| Compound | Case | Theory | Remark | Result |
|---|---|---|---|---|
| (101)-oriented alpha-cristobalite SiO2 with a silanol number of 4.9 OH/nm2 (all single silanols) | reaction O-InMe(dmp)* + NH3 → O-In(NH2)(dmp)* + CH4 (co-reactant's ligand exchange; following O-H* + InMe2(dmp) → O-InMe(dmp)* + CH4; the grafted In is bonded to one O of the surface; dmp = 3-dimethylaminopropyl), A_cell = 1.63 nm² | transition-state theory on HSE06-D3(BJ)//r2SCAN+rVV10 | r2SCAN+rVV10 missed its lab check on barriers; a higher saddle may lie on the way | log10 of the first-order rate constant in s⁻¹ for barrier crossing from the adsorbed state at 300 °C 1.0; log10 of the first-order rate constant in s⁻¹ for barrier crossing from the adsorbed state at 400 °C 2.6 |
| β-Si3N4(0001) with 6.0 NH2 and 6.0 NH per nm² | reaction N-SiH2(NHtBu)* + NH2 → N-SiH(NHtBu)* + NH3 (hydrogen abstraction by a radical; following N-H* + SiH2(NHtBu)2 → N-SiH2(NHtBu)* + tBuNH2; the grafted Si is bonded to one NH of the surface), 1.50 nm² cell | transition-state theory on r2SCAN+rVV10 | not checked against measurements | log10 of the first-order rate constant in s⁻¹ for barrier crossing from the adsorbed state at 400 °C 11.7 |
| otherwise clean Si(001)-2×1 | reaction F* + H* → HF(g) (recombinative desorption) at facing atoms of two dimer rows (Si-F and Si-H), 2.36 nm² cell | transition-state theory on r2SCAN+rVV10 | this method missed its lab check on barriers; a state with two lone dangling bonds may have a lower, spin-polarized form | log10 k (k in s⁻¹) at 400 °C -8.7; log10 k (k in s⁻¹) at 600 °C -3.6; log10 k (k in s⁻¹) at 800 °C -0.3; log10 k (k in s⁻¹) at 1000 °C 1.9 |
| H-covered Si(110) | reaction H* + H* → H2(g) (recombinative desorption) at two top atoms that face each other across a trough (Ge-H and Ge-H), 1.25 nm² cell | transition-state theory on RPBE//r2SCAN+rVV10 | r2SCAN+rVV10 missed its lab check on barriers | log10 k (k in s⁻¹) at 400 °C 2.1; log10 k (k in s⁻¹) at 600 °C 5.0; log10 k (k in s⁻¹) at 800 °C 6.8; log10 k (k in s⁻¹) at 1000 °C 8.1 |
| (0001) surface of GaN with an Cl : top-Ga ratio of 3 : 4 | ligand transfer Cl* + Hacac → acac* + HCl, which hands acac to a top Ga atom (originally bonded to 3 N and 2 Cl), 1.05 nm² slab cell | transition-state theory on rev-vdW-DF2//r2SCAN+rVV10 | r2SCAN+rVV10 missed its lab check on barriers; a higher saddle may lie on the way; other bonds change too; the polar slab has an unscreened field | log10 of the first-order rate constant in s⁻¹ for reaction of the adsorbed reactant at 150 °C -1.8; log10 of the first-order rate constant in s⁻¹ for reaction of the adsorbed reactant at 250 °C 0.8; log10 of the first-order rate constant in s⁻¹ for reaction of the adsorbed reactant at 350 °C 2.6 |
| H/Ge(110) surface, H-covered everywhere but the reaction site | reaction Ga(C2H5)3(g) → Ga(C2H5)2* + C2H5* (dissociative adsorption) at two bonded surface atoms (bare Ge and bare Ge), in-plane supercell area 1.36 nm² | transition-state theory on HSE06-D3(BJ)//r2SCAN+rVV10 with a ωB97M-V cluster correction | r2SCAN+rVV10 missed its lab check on barriers; a lower path may exist | log₁₀ of the first-order rate constant for reaction from the adsorbed state, in s⁻¹, at 300 °C 10.4; log₁₀ of the first-order rate constant for reaction from the adsorbed state, in s⁻¹, at 400 °C 10.7; log₁₀ of the first-order rate constant for reaction from the adsorbed state, in s⁻¹, at 500 °C 11.0 |
| monoclinic HfO2(001) bearing 7.6 bridging OH per nm² (hydroxylated) | reaction O-H* + O-SiH2(NEt2)* → (O)2SiH2* + HNEt2 (later ligand exchange; following O-H* + SiH2(NEt2)2 → O-SiH2(NEt2)* + HNEt2; the grafted Si is bonded to one O of the surface), A_cell = 1.06 nm² | transition-state theory on RPBE//r2SCAN+rVV10 | r2SCAN+rVV10 missed its lab check on barriers | log₁₀ k at 100 °C (barrier crossing, k in s⁻¹) 2.4; log₁₀ k at 200 °C (barrier crossing, k in s⁻¹) 4.6; log₁₀ k at 300 °C (barrier crossing, k in s⁻¹) 6.0; log₁₀ k at 400 °C (barrier crossing, k in s⁻¹) 6.9 |
| bare (10-10) surface of wurtzite ZnO | etch step *OH + *OH → *O + H2O(g) (H2O forming from OH and a neighbouring OH; once the site has reacted with 2 HBr), A_cell = 1.34 nm² | transition-state theory on RPBE//r2SCAN+rVV10 | not checked against measurements; the initial surface may have a lower form | log₁₀ k at 25 °C (barrier crossing, k in s⁻¹) -15.1; log₁₀ k at 250 °C (barrier crossing, k in s⁻¹) -2.8; log₁₀ k at 600 °C (barrier crossing, k in s⁻¹) 3.8 |